Calculated properties

Task: estimate the LAK on r2SCAN geometries result for an O atom (bonded to 1 In and 3 Ga; to 3 Ga without the defect; 2.63 Å from the defect) at an O vacancy (charge +2; the missing O was bonded to 2 In and 2 Ga; nearest metals Ga at 2.0 Å, Ga at 2.3 Å, In at 2.5 Å, In at 2.5 Å and Ga at 3.0 Å) in amorphous phase of InGaZnO₄ (3 K/ps quench) (remark: such values missed their lab check; a learned potential made the glass).
Answer: quadrupole coupling C_Q of ¹⁷O 1.75 MHz

Task: estimate the LAK on r2SCAN geometries result for an O atom (bonded to 2 In and 1 Ga at 1.82 to 2.21 Å) in amorphous 3:1:1 indium-gallium-zinc oxide (defect-free, quenched sample 4) (remark: such values missed their lab check; a learned potential made the glass; the sign means little, as η is near 1).
Answer: quadrupole coupling C_Q of ¹⁷O -2.72 MHz

Task: estimate the LAK on r2SCAN geometries result for an O atom (bonded to 2 Ga and 1 Zn; 3.35 Å from the defect) at an O vacancy holding one H (charge -1; as H on metal; the missing O was bonded to 1 In, 1 Ga and 2 Zn; nearest metals Zn at 1.9 Å, Zn at 1.9 Å, In at 2.5 Å, Ga at 2.9 Å and In at 3.4 Å) in amorphous 1:1:2 indium-gallium-zinc oxide (remark: such values missed their lab check; a learned potential made the glass; it may ionize in a larger cell; metals trap two of the electrons, and in HSE06 such forms are almost never as stable as charge +1; includes a lasting rearrangement of the glass).
Answer: quadrupole coupling C_Q of ¹⁷O 5.25 MHz

Task: estimate the r2SCAN result for an O atom (bonded to 2 In and 1 Ga; to 2 In and 2 Ga without the defect; 3.46 Å from the defect) at interstitial H (charge -1; as a hydroxyl; nearest metals In at 2.4 Å, Ga at 2.5 Å, In at 2.5 Å, In at 2.7 Å and Ga at 3.0 Å) in amorphous In-Ga-O with In:Ga = 1:1 (remark: such values missed their lab check; a learned potential made the glass; metals trap two of the electrons, and in HSE06 such forms are almost never as stable as charge +1; includes a lasting rearrangement of the glass).
Answer: quadrupole coupling C_Q of ¹⁷O 4.33 MHz and field-gradient asymmetry η 0.38

Task: estimate the r2SCAN result for an O atom (neighbours Ga at 1.87 Å (which has 4 O), In at 2.05 Å (4 O), In at 2.22 Å (6 O); 2.31 Å from the defect) at an O vacancy holding one H (charge +1; as H on metal; the missing O was bonded to 3 In and 1 Ga; nearest metals In at 1.9 Å, In at 2.5 Å, In at 2.6 Å, Ga at 2.7 Å and Zn at 3.0 Å) in amorphous 1:2:1 indium-gallium-zinc oxide (remark: such values missed their lab check; a learned potential made the glass; includes a lasting rearrangement of the glass).
Answer: quadrupole coupling C_Q of ¹⁷O 6.58 MHz and field-gradient asymmetry η 0.28

Task: estimate the r2SCAN result for an O atom (bonded to 1 In and 2 Ga; 3.08 Å from the defect) at an O vacancy holding one H (charge +1; as H on metal; the missing O was bonded to 2 In and 1 Ga; nearest metals In at 2.1 Å, In at 2.1 Å, Ga at 2.8 Å, Zn at 3.7 Å and Ga at 3.9 Å) in amorphous 2:1:1 indium-gallium-zinc oxide (remark: such values missed their lab check; a learned potential made the glass; includes a lasting rearrangement of the glass).
Answer: quadrupole coupling C_Q of ¹⁷O 5.24 MHz and field-gradient asymmetry η 0.69

Q: What does r2SCAN give for an O atom (bonded to 2 Ga and 1 Zn; 2.85 Å from the defect) (the lower in coupling of 2 such) at an O vacancy holding two H (charge 0; as two H on metals; the missing O was bonded to 3 Ga; nearest metals Ga at 1.6 Å, Ga at 2.2 Å, Ga at 3.1 Å, Zn at 3.2 Å and Ga at 3.3 Å) in amorphous Ga-Zn-O with Ga:Zn = 2:1 (remark: such values missed their lab check; a learned potential made the glass)?
A: The quadrupole coupling C_Q of ¹⁷O is 3.18 MHz and the field-gradient asymmetry η is 0.19.

Task: estimate the r2SCAN result for an O atom (neighbours Ga at 1.77 Å (which has 4 O), Ga at 1.89 Å (5 O), Ga at 1.96 Å (3 O); 3.34 Å from the defect) at an O vacancy holding one H (charge -1; as H on metal; the missing O was bonded to 3 Ga; nearest metals Ga at 1.7 Å, Ga at 1.9 Å, Ga at 2.3 Å, Ga at 3.4 Å and Ga at 3.6 Å) in amorphous Ga₂O₃ (remark: such values missed their lab check; a learned potential made the glass; metals trap two of the electrons, and in HSE06 such forms are almost never as stable as charge +1).
Answer: quadrupole coupling C_Q of ¹⁷O 4.77 MHz and field-gradient asymmetry η 0.46

Task: estimate the HSE06 on r2SCAN geometries result for an O atom (bonded to 2 Ga and 1 Zn; 2.77 Å from the defect) at an O vacancy holding two H (charge 0; as two H on metals; the missing O was bonded to 1 In and 2 Ga; nearest metals Ga at 2.1 Å, Ga at 2.4 Å, In at 2.5 Å, Ga at 2.9 Å and Ga at 3.3 Å) in amorphous 1:4:1 indium-gallium-zinc oxide (remark: such values missed their lab check; a learned potential made the glass; the sign means little, as η is near 1).
Answer: quadrupole coupling C_Q of ¹⁷O 5.19 MHz

Q: What does HSE06 on r2SCAN geometries give for an O atom (bonded to 1 In, 1 Ga and 2 Zn; 2.61 Å from the defect) at an O vacancy holding one H (charge -1; as H on metal; the missing O was bonded to 2 In and 2 Zn; nearest metals Zn at 1.9 Å, In at 2.1 Å, In at 2.1 Å, Zn at 2.5 Å and In at 3.2 Å) in amorphous 5:1:6 indium-gallium-zinc oxide (remark: such values missed their lab check; a learned potential made the glass; it may ionize in a larger cell; metals trap two of the electrons, and in HSE06 such forms are almost never as stable as charge +1)?
A: The quadrupole coupling C_Q of ¹⁷O is 2.18 MHz.

Q: What does HSE06 on r2SCAN geometries give for an O atom (bonded to 2 Ga and 1 Zn; 3.89 Å from the defect) at interstitial H (charge -1; as H on metal; nearest metals In at 2.0 Å, In at 2.1 Å, In at 2.3 Å, Zn at 2.8 Å and Ga at 3.4 Å) in amorphous 5:1:3 indium-gallium-zinc oxide (remark: such values missed their lab check; a learned potential made the glass; usually not the lowest form at this charge)?
A: The quadrupole coupling C_Q of ¹⁷O is 4.28 MHz.

Task: estimate the r2SCAN with semicore states result for an O atom (bonded to 1 In and 3 Zn at 1.96 to 2.07 Å) in amorphous In-Zn-O with In:Zn = 1:3 (defect-free, quenched sample 4) (remark: such values missed their lab check; a learned potential made the glass).
Answer: quadrupole coupling C_Q of ¹⁷O 2.40 MHz